Calculated properties

crystal; case; theory; remark; quadrupole coupling C_Q of ²H [MHz]; field-gradient asymmetry η
reduced-density amorphous InGaZnO4 (ρ = 4.75 g cm⁻³); "H atom (neighbours Ga at 1.57 Å (which has 3 O), In at 2.17 Å (4 O); nearest O at 2.62 and 2.69 Å; H at 2.27 Å) at an O vacancy holding two H (charge 0; as two H on metals; the missing O was bonded to 2 In and 1 Ga; nearest metals Ga at 1.9 Å, In at 2.3 Å, In at 2.3 Å, In at 3.5 Å and Zn at 4.0 Å)"; HSE06 on r2SCAN geometries; "such values missed their lab check, which had only other elements; a learned potential made the glass"; 0.074; 0.27
non-crystalline In–Ga–Zn oxide with [In]:[Ga]:[Zn] = 2:2:1; "H atom (of a hydroxyl; nearest O at 0.992 and 1.65 Å; its O has In at 2.17 Å (which has 5 O), In at 2.30 Å (6 O), In at 2.52 Å (6 O)) at interstitial H (charge -1; as a hydroxyl; nearest metals In at 2.6 Å, Ga at 2.7 Å, In at 2.8 Å, In at 2.9 Å and In at 2.9 Å)"; DFT (r2SCAN); "such values missed their lab check, which had only other elements; a learned potential made the glass; the structure isn't a minimum in HSE06; metals trap two of the electrons, and in HSE06 such forms are almost never as stable as charge +1; includes a lasting rearrangement of the glass"; 0.207; 0.04
non-crystalline In–Ga–Zn oxide with [In]:[Ga]:[Zn] = 4:1:1; "H atom (neighbours Ga at 1.78 Å (which has 4 O), In at 1.84 Å (5 O); nearest O at 2.47 and 2.48 Å) at an O vacancy holding one H (charge -1; as H on metal; the missing O was bonded to 1 In and 2 Ga; nearest metals Zn at 1.7 Å, In at 1.8 Å, In at 2.3 Å, In at 2.4 Å and Ga at 3.5 Å)"; DFT (r2SCAN); "such values missed their lab check, which had only other elements; a learned potential made the glass; metals trap two of the electrons, and in HSE06 such forms are almost never as stable as charge +1"; 0.071; 0.16
amorphous In-Ga-Zn oxide (In:Ga:Zn = 5:1:6); "H atom (of a hydroxyl; nearest O at 0.990 and 1.61 Å; its O has Zn at 2.01 Å (which has 4 O), In at 2.17 Å (5 O), Zn at 2.32 Å (5 O)) at interstitial H (charge +1; as a hydroxyl; nearest metals Zn at 2.4 Å, Zn at 2.4 Å, In at 2.5 Å, Zn at 2.8 Å and In at 2.9 Å)"; HSE06 on r2SCAN geometries; "such values missed their lab check, which had only other elements; a learned potential made the glass"; 0.214; 0.07
amorphous Ga-Zn oxide (Ga:Zn = 1:1); "H atom (neighbours Zn at 1.59 Å (which has 4 O); nearest O at 2.61 and 2.66 Å) at interstitial H (charge -1; as H on metal; nearest metals Zn at 1.6 Å, Ga at 2.6 Å, Zn at 2.6 Å, Zn at 3.0 Å and Ga at 3.1 Å)"; DFT (r2SCAN); "such values missed their lab check, which had only other elements; a learned potential made the glass; usually not the lowest form at this charge"; 0.063; 0.04
amorphous In-Ga-Zn oxide (In:Ga:Zn = 1:1:4); "H atom (of a hydroxyl; nearest O at 1.010 and 1.62 Å; its O has Ga at 1.88 Å (which has 4 O), Zn at 2.05 Å (5 O), Zn at 2.24 Å (5 O)) at interstitial H (charge +1; as a hydroxyl; nearest metals Zn at 2.3 Å, Ga at 2.4 Å, Ga at 2.7 Å, Zn at 2.8 Å and Zn at 3.2 Å)"; HSE06 on r2SCAN geometries; "such values missed their lab check, which had only other elements; a learned potential made the glass; includes a lasting rearrangement of the glass"; 0.174; 0.10
amorphous In-Zn-O with In:Zn = 1:1; "H atom (neighbours Zn at 1.67 Å (which has 3 O), In at 1.84 Å (4 O); nearest O at 2.73 and 2.84 Å) at interstitial H (charge -1; as H on metal; nearest metals Zn at 1.7 Å, In at 1.8 Å, In at 3.1 Å, Zn at 3.1 Å and In at 3.3 Å)"; LAK on r2SCAN geometries; "such values missed their lab check, which had only other elements; a learned potential made the glass; usually not the lowest form at this charge; includes a lasting rearrangement of the glass"; 0.085; 0.14
non-crystalline In–Ga–Zn oxide with [In]:[Ga]:[Zn] = 1:2:1; "H atom (neighbours Zn at 1.66 Å (which has 4 O), In at 1.81 Å (4 O); nearest O at 2.44 and 2.62 Å) at an O vacancy holding one H (charge -1; as H on metal; the missing O was bonded to 1 In, 1 Ga and 1 Zn; nearest metals In at 2.0 Å, Zn at 2.1 Å, Ga at 2.6 Å, Ga at 3.2 Å and Zn at 3.5 Å)"; LAK on r2SCAN geometries; "such values missed their lab check, which had only other elements; a learned potential made the glass; metals trap two of the electrons, and in HSE06 such forms are almost never as stable as charge +1; includes a lasting rearrangement of the glass"; 0.090; 0.09
non-crystalline In–Ga–Zn oxide with [In]:[Ga]:[Zn] = 1:4:1; "H atom (neighbours Ga at 1.56 Å (which has 4 O); nearest O at 2.51 and 2.62 Å) at interstitial H (charge -1; as H on metal; nearest metals Ga at 1.6 Å, Zn at 2.5 Å, Ga at 2.7 Å, In at 2.9 Å and In at 3.3 Å)"; HSE06 on r2SCAN geometries; "such values missed their lab check, which had only other elements; a learned potential made the glass; usually not the lowest form at this charge"; 0.074; 0.07
amorphous In-Ga-Zn oxide (In:Ga:Zn = 4:2:3); "H atom (neighbours Zn at 1.58 Å (which has 3 O), Ga at 1.76 Å (4 O); nearest O at 2.35 and 2.44 Å) at an O vacancy holding one H (charge -1; as H on metal; the missing O was bonded to 1 In, 1 Ga and 2 Zn; nearest metals Zn at 1.6 Å, In at 2.0 Å, In at 2.2 Å, Zn at 2.3 Å and Ga at 3.0 Å)"; HSE06 on r2SCAN geometries; "such values missed their lab check, which had only other elements; a learned potential made the glass; it may ionize in a larger cell; metals trap two of the electrons, and in HSE06 such forms are almost never as stable as charge +1"; 0.091; 0.21
amorphous In-Ga oxide (In:Ga = 1:1); "H atom (of a hydroxyl; nearest O at 1.011 and 1.62 Å; its O has Ga at 2.13 Å (which has 5 O), In at 2.24 Å (5 O), In at 2.36 Å (6 O), In at 2.57 Å (6 O)) at interstitial H (charge -1; as a hydroxyl; nearest metals Ga at 2.5 Å, In at 2.6 Å, In at 2.8 Å, In at 2.9 Å and In at 3.0 Å)"; HSE06 on r2SCAN geometries; "such values missed their lab check, which had only other elements; a learned potential made the glass; metals trap two of the electrons, and in HSE06 such forms are almost never as stable as charge +1; includes a lasting rearrangement of the glass"; 0.170; 0.06
non-crystalline In–Ga–Zn oxide with [In]:[Ga]:[Zn] = 2:1:1; "H atom (neighbours Ga at 1.60 Å (which has 3 O), In at 2.14 Å (5 O); nearest O at 2.54 and 2.58 Å) at interstitial H (charge -1; as H on metal; nearest metals Ga at 1.6 Å, In at 2.1 Å, Ga at 2.9 Å, Ga at 3.3 Å and Ga at 3.7 Å)"; LAK on r2SCAN geometries; "such values missed their lab check, which had only other elements; a learned potential made the glass; usually not the lowest form at this charge; includes a lasting rearrangement of the glass"; 0.068; 0.29
amorphous In-Ga-O with In:Ga = 1:2; "H atom (neighbours In at 1.77 Å (which has 4 O), Ga at 1.94 Å (4 O); nearest O at 2.34 and 2.50 Å) at interstitial H (charge -1; as H on metal; nearest metals In at 1.8 Å, Ga at 1.9 Å, Ga at 3.2 Å, In at 3.3 Å and Ga at 3.7 Å)"; DFT (r2SCAN); "such values missed their lab check, which had only other elements; a learned potential made the glass; usually not the lowest form at this charge"; 0.076; 0.07
non-crystalline In–Ga–Zn oxide with [In]:[Ga]:[Zn] = 10:1:1; "H atom (neighbours In at 1.87 Å (which has 5 O), In at 2.19 Å (5 O); nearest O at 2.41 and 2.63 Å) at interstitial H (charge -1; as H on metal; nearest metals In at 1.9 Å, In at 2.2 Å, In at 2.6 Å, In at 3.2 Å and In at 3.3 Å)"; DFT (r2SCAN); "such values missed their lab check, which had only other elements; a learned potential made the glass; usually not the lowest form at this charge"; 0.033; 0.31
amorphous In-Ga-Zn oxide (In:Ga:Zn = 3:1:2); "H atom (of a hydroxyl; nearest O at 0.981 and 1.88 Å; its O has In at 2.16 Å (which has 6 O), In at 2.17 Å (6 O), Zn at 2.25 Å (5 O)) at interstitial H (charge -1; as a hydroxyl; nearest metals Zn at 2.2 Å, In at 2.5 Å, In at 2.7 Å, Ga at 3.3 Å and Ga at 3.3 Å)"; LAK on r2SCAN geometries; "such values missed their lab check, which had only other elements; a learned potential made the glass; the structure isn't a minimum in HSE06; it may ionize in a larger cell; metals trap two of the electrons, and in HSE06 such forms are almost never as stable as charge +1; includes a lasting rearrangement of the glass"; 0.244; 0.09
amorphous In-Zn-O with In:Zn = 2:1; "H atom (of a hydroxyl; nearest O at 0.974 and 2.18 Å; its O has In at 2.22 Å (which has 6 O), In at 2.24 Å (6 O), In at 2.65 Å (6 O)) at interstitial H (charge -1; as a hydroxyl; nearest metals Zn at 2.6 Å, In at 2.7 Å, In at 2.8 Å, Zn at 2.9 Å and In at 3.1 Å)"; LAK on r2SCAN geometries; "such values missed their lab check, which had only other elements; a learned potential made the glass; it may ionize in a larger cell; metals trap two of the electrons, and in HSE06 such forms are almost never as stable as charge +1"; 0.270; 0.03
non-crystalline In–Ga–Zn oxide with [In]:[Ga]:[Zn] = 5:1:3; "H atom (neighbours In at 1.88 Å (which has 5 O), In at 2.06 Å (6 O); nearest O at 2.44 and 2.46 Å) at interstitial H (charge -1; as H on metal; nearest metals In at 1.9 Å, In at 2.1 Å, Ga at 2.2 Å, Zn at 3.0 Å and Zn at 3.1 Å)"; LAK on r2SCAN geometries; "such values missed their lab check, which had only other elements; a learned potential made the glass; usually not the lowest form at this charge"; 0.031; 0.54
non-crystalline In–Ga–Zn oxide with [In]:[Ga]:[Zn] = 2:1:2; "H atom (neighbours Ga at 1.67 Å (which has 3 O), Zn at 1.75 Å (3 O); nearest O at 2.64 and 2.67 Å) at an O vacancy holding one H (charge -1; as H on metal; the missing O was bonded to 2 Ga and 1 Zn; nearest metals Zn at 1.7 Å, Ga at 1.8 Å, Ga at 2.6 Å, Zn at 2.9 Å and In at 3.2 Å)"; DFT (r2SCAN); "such values missed their lab check, which had only other elements; a learned potential made the glass; it may ionize in a larger cell; metals trap two of the electrons, and in HSE06 such forms are almost never as stable as charge +1; includes a lasting rearrangement of the glass"; 0.071; 0.18
am-In2O3; "H atom (of a hydroxyl; nearest O at 0.997 and 1.66 Å; its O has In at 2.13 Å (which has 6 O), In at 2.29 Å (6 O), In at 2.36 Å (6 O)) at interstitial H (charge -1; as a hydroxyl; nearest metals In at 2.6 Å, In at 2.7 Å, In at 2.8 Å, In at 2.9 Å and In at 2.9 Å)"; LAK on r2SCAN geometries; "such values missed their lab check, which had only other elements; a learned potential made the glass; it may ionize in a larger cell; metals trap two of the electrons, and in HSE06 such forms are almost never as stable as charge +1; includes a lasting rearrangement of the glass"; 0.201; 0.06